Calculated properties

Q: What does PBEsol give for the band of the bend of OH bonded to two Hf (the 4th highest in wavenumber of 5 such; 2 modes per cell) at the reacting site after the step O-H* + (O)2HfCl2* → (O)3HfCl* + HCl (earlier: HfCl4 binds at O-H and loses Cl as HCl, then the grafted group loses Cl as HCl to another O-H; one surface proton had also moved) on hydroxylated m-HfO2(001) with 7.6 bridging OH/nm² (1.1 nm² cell) (remark: not checked against measurements; the product may have lower forms)?
A: The infrared intensity (per cell, field normal to the surface) is 26 km/mol.

Q: What does rev-vdW-DF2 give for the band of the antisymmetric Hf-O stretch of OH bonded to Hf (one mode per cell) at the reacting site before the step Hf-O-H* + Zr(NMe2)4 → Hf-O-Zr(NMe2)3* + HNMe2 (earlier: HfCl4 binds at O-H and loses Cl as HCl, then H2O replaces the grafted group's Cl with OH, releasing HCl (three times)) on α-cristobalite SiO2(101) with 4.9 single silanols per nm² (1.6 nm² cell) (remark: not checked against measurements; less sure, as it couples to atoms that were held)?
A: The infrared intensity (per cell, field normal to the surface) is 0.4 km/mol.

Q: What does rev-vdW-DF2 give for the band of the bend of NH bonded to two B and Si (mixed with the bend of NH bonded to two Si; the lower in wavenumber of 2 such; one mode per cell) at the reacting site after the step N-H* + B2H6 → N-B2H5* + H2 on β-Si3N4(0001) with 6.0 NH2/nm² and 6.0 NH/nm² (1.5 nm² cell) (remark: not checked against measurements; the product may have lower forms)?
A: The infrared intensity (per cell, field normal to the surface) is 7.1 km/mol.

Q: What does rev-vdW-DF2 give for the band of the O-H stretch of OH bonded to Ga and In (one mode per cell) at the reacting site after the step O-HfCl3* + H2O → O-HfCl2(OH)* + HCl (earlier: HfCl4 binds at O-H and loses Cl as HCl) on a-InGaZnO4 (6.9 OH/nm²) (1.2 nm² cell) (remark: not checked against measurements; one small patch, and a learned potential made the glass; other bonds also changed, which the equation doesn't show; the product may have lower forms)?
A: The infrared intensity (per cell, field normal to the surface) is 17 km/mol.

Task: estimate the PBEsol result for the band of the O-H stretch of OH bonded to two Al (the lower in wavenumber of 2 such; one mode per cell) at the reacting site before the step O-H* + Si(nPr)Cl3 → O-Si(nPr)Cl2* + HCl on hydroxyl-covered (0001) face of alpha-Al2O3 with 15.3 bridged OH groups/nm² (1.4 nm² cell) (remark: not checked against measurements; rough, from few k-points).
Answer: infrared intensity (per cell, summed over both in-plane directions) 27 km/mol

Q: What does PBEsol give for the band of the rock of CH3 bonded to N (mixed with the bend of CH bonded to two C and Hf; antisymmetric N-C stretch of CH3 bonded to N; the 2nd highest in wavenumber of 3 such; 8 modes per cell) at the reacting site after the step HfCp(NMe2)3 → Hf(C5H5)(NMe2)2* + NMe2* on bare buckled-dimer Si(100)-p(2×2) surface (1.2 nm² cell) (remark: not checked against measurements; the product may have lower forms)?
A: The infrared intensity (per cell, field normal to the surface) is 2.9 km/mol.

Q: What does PBEsol give for the band of the umbrella of GeH3 bonded to Ge (2 modes per cell) at the reacting site after the step Ge2H6(g) → GeH3* + GeH3* (at the two atoms of one dimer (bare Ge and bare Ge)) on (001) face of germanium (2×1 structure, rest of the surface covered with H) (2.6 nm² cell) (remark: not checked against measurements; the product may have lower forms; rough, from few k-points)?
A: The infrared intensity (per cell, summed over both in-plane directions) is 300 km/mol.

Task: estimate the r²SCAN+rVV10 result for the band of the symmetric C-H stretch of CH3 bonded to three Mo (one mode per cell) at the reacting site after the step GaMe3 → GaMe2* + Me* on pristine Mo(110) (1.1 nm² cell) (remark: not checked against measurements; the product may have lower forms).
Answer: infrared intensity (per cell, field normal to the surface) 0.4 km/mol